{"compound": "Ca₂CuSn₂", "space_group": "C2/m, #12", "method": "r2SCAN meta-GGA", "single-crystal elastic constant C44 [GPa]": 36.6, "single-crystal elastic constant C55 [GPa]": 37.3, "single-crystal elastic constant C66 [GPa]": 31.0, "single-crystal elastic constant C15 [GPa]": 4.2, "single-crystal elastic constant C25 [GPa]": 4.8, "single-crystal elastic constant C35 [GPa]": -1.3}
{"compound": "HoCr₆Ge₆", "space_group": "Amm2, #38", "method": "r2SCAN meta-GGA", "single-crystal elastic constant C44 [GPa]": 80.8, "single-crystal elastic constant C55 [GPa]": 86.6, "single-crystal elastic constant C66 [GPa]": 86.8}
{"compound": "Na₃PtH₄", "space_group": "Cmcm, #63", "method": "r2SCAN meta-GGA", "single-crystal elastic constant C44 [GPa]": 10.3, "single-crystal elastic constant C55 [GPa]": 9.7, "single-crystal elastic constant C66 [GPa]": 16.7}
{"compound": "YRu₂B₂", "space_group": "Fddd, #70", "method": "r2SCAN meta-GGA", "single-crystal elastic constant C44 [GPa]": 45.9, "single-crystal elastic constant C55 [GPa]": 39.5, "single-crystal elastic constant C66 [GPa]": 98.3}
{"compound": "orthorhombic perovskite SmRhO₃", "method": "r2SCAN meta-GGA", "single-crystal elastic constant C44 [GPa]": 46.5, "single-crystal elastic constant C55 [GPa]": 123, "single-crystal elastic constant C66 [GPa]": 84.6}
{"compound": "CuAg₇", "space_group": "P4/mmm, #123", "method": "r2SCAN meta-GGA", "single-crystal elastic constant C11 [GPa]": 158, "single-crystal elastic constant C12 [GPa]": 71.5, "single-crystal elastic constant C13 [GPa]": 98.1, "single-crystal elastic constant C33 [GPa]": 125, "single-crystal elastic constant C44 [GPa]": 46.5, "single-crystal elastic constant C66 [GPa]": 19.1}
{"compound": "Li₂B₂Se₅", "space_group": "C2/c, #15", "method": "r2SCAN meta-GGA", "single-crystal elastic constant C46 [GPa]": 12.6}
{"compound": "Sc₃ZrCu₄", "space_group": "P4/mmm, #123", "method": "r2SCAN meta-GGA", "single-crystal elastic constant C11 [GPa]": 146, "single-crystal elastic constant C12 [GPa]": 80.7, "single-crystal elastic constant C13 [GPa]": 78.7, "single-crystal elastic constant C33 [GPa]": 149, "single-crystal elastic constant C44 [GPa]": 46.5, "single-crystal elastic constant C66 [GPa]": 48.6}
{"compound": "Ba₂AlS₄", "space_group": "P1̄, #2", "method": "r2SCAN+rVV10", "single-crystal elastic constant C45 [GPa]": 0.2, "single-crystal elastic constant C46 [GPa]": 0.7, "single-crystal elastic constant C56 [GPa]": -4.1}
{"compound": "reznitskyite (CaMgVO₄F)", "method": "r2SCAN meta-GGA", "remark": "elastically unstable", "single-crystal elastic constant C44 [GPa]": 17.1, "single-crystal elastic constant C55 [GPa]": 52.5, "single-crystal elastic constant C66 [GPa]": 28.2, "single-crystal elastic constant C15 [GPa]": 31.0, "single-crystal elastic constant C25 [GPa]": -3.7, "single-crystal elastic constant C35 [GPa]": -5.7}
{"compound": "C₂₈H₃₂N₂Si₂", "space_group": "P1̄, #2", "method": "r2SCAN+rVV10", "single-crystal elastic constant C11 [GPa]": 18.2, "single-crystal elastic constant C12 [GPa]": 10.5, "single-crystal elastic constant C13 [GPa]": 8.0, "single-crystal elastic constant C22 [GPa]": 21.8, "single-crystal elastic constant C23 [GPa]": 10.4, "single-crystal elastic constant C33 [GPa]": 13.3}
{"compound": "C₈H₆ClN₃O₂S₄", "space_group": "P1̄, #2", "method": "r2SCAN+rVV10", "single-crystal elastic constant C45 [GPa]": -2.6, "single-crystal elastic constant C46 [GPa]": 0.8, "single-crystal elastic constant C56 [GPa]": -2.6}
{"compound": "(XeF2)(N2O4)", "space_group": "P-1", "method": "r2SCAN+rVV10", "single-crystal elastic constant C44 [GPa]": 11.7, "single-crystal elastic constant C55 [GPa]": 11.3, "single-crystal elastic constant C66 [GPa]": 10.1, "single-crystal elastic constant C14 [GPa]": -3.8, "single-crystal elastic constant C15 [GPa]": -3.5, "single-crystal elastic constant C16 [GPa]": 3.5}
{"compound": "Tl₂CN₂", "space_group": "P1̄, #2", "method": "r2SCAN+rVV10", "single-crystal elastic constant C45 [GPa]": -2.0, "single-crystal elastic constant C46 [GPa]": 1.1, "single-crystal elastic constant C56 [GPa]": 1.3}
{"compound": "Ca₃Ag₄Ga₄", "space_group": "Immm, #71", "method": "r2SCAN meta-GGA", "single-crystal elastic constant C11 [GPa]": 51.0, "single-crystal elastic constant C12 [GPa]": 37.2, "single-crystal elastic constant C13 [GPa]": 52.5, "single-crystal elastic constant C22 [GPa]": 118, "single-crystal elastic constant C23 [GPa]": 48.9, "single-crystal elastic constant C33 [GPa]": 114}
{"compound": "PbSe₂", "space_group": "Pnnm, #58", "method": "r2SCAN+rVV10", "remark": "elastically unstable", "single-crystal elastic constant C44 [GPa]": -2.0, "single-crystal elastic constant C55 [GPa]": 1.8, "single-crystal elastic constant C66 [GPa]": 10.2}
{"compound": "SrLaIr", "space_group": "P2₁/m, #11", "method": "r2SCAN meta-GGA", "single-crystal elastic constant C11 [GPa]": 59.7, "single-crystal elastic constant C12 [GPa]": 50.8, "single-crystal elastic constant C13 [GPa]": 23.8, "single-crystal elastic constant C22 [GPa]": 68.6, "single-crystal elastic constant C23 [GPa]": 22.2, "single-crystal elastic constant C33 [GPa]": 50.2}
{"compound": "Pd₃Pt₄Al₂", "space_group": "C2/m, #12", "method": "r2SCAN meta-GGA", "single-crystal elastic constant C11 [GPa]": 298, "single-crystal elastic constant C12 [GPa]": 198, "single-crystal elastic constant C13 [GPa]": 158, "single-crystal elastic constant C22 [GPa]": 246, "single-crystal elastic constant C23 [GPa]": 198, "single-crystal elastic constant C33 [GPa]": 305}
{"compound": "SrPtGaAl2", "space_group": "I4mm", "method": "r2SCAN meta-GGA", "single-crystal elastic constant C11 [GPa]": 144, "single-crystal elastic constant C12 [GPa]": 28.3, "single-crystal elastic constant C13 [GPa]": 64.0, "single-crystal elastic constant C33 [GPa]": 145, "single-crystal elastic constant C44 [GPa]": 49.2, "single-crystal elastic constant C66 [GPa]": 37.8}
{"compound": "C₈H₁₈BBr₂NO₂", "space_group": "P1̄, #2", "method": "r2SCAN+rVV10", "single-crystal elastic constant C44 [GPa]": 4.3, "single-crystal elastic constant C55 [GPa]": 3.5, "single-crystal elastic constant C66 [GPa]": 7.9, "single-crystal elastic constant C14 [GPa]": 0.8, "single-crystal elastic constant C15 [GPa]": -0.1, "single-crystal elastic constant C16 [GPa]": 0.9}
{"compound": "UFe₃B₂", "space_group": "P6/mmm, #191", "method": "r2SCAN meta-GGA", "single-crystal elastic constant C11 [GPa]": 329, "single-crystal elastic constant C12 [GPa]": 180, "single-crystal elastic constant C13 [GPa]": 117, "single-crystal elastic constant C33 [GPa]": 283, "single-crystal elastic constant C44 [GPa]": 113}
{"compound": "LiNbO₃", "space_group": "C2/c, #15", "method": "r2SCAN meta-GGA", "single-crystal elastic constant C46 [GPa]": 17.6}
{"compound": "CrTi₂S₆", "space_group": "C2/m, #12", "method": "r2SCAN+rVV10", "single-crystal elastic constant C11 [GPa]": 47.0, "single-crystal elastic constant C12 [GPa]": 23.0, "single-crystal elastic constant C13 [GPa]": 44.7, "single-crystal elastic constant C22 [GPa]": 137, "single-crystal elastic constant C23 [GPa]": 22.1, "single-crystal elastic constant C33 [GPa]": 67.1}
{"compound": "Ta₃Nb₂Al", "space_group": "Cmmm, #65", "method": "r2SCAN meta-GGA", "single-crystal elastic constant C44 [GPa]": 80.4, "single-crystal elastic constant C55 [GPa]": 93.7, "single-crystal elastic constant C66 [GPa]": 53.9}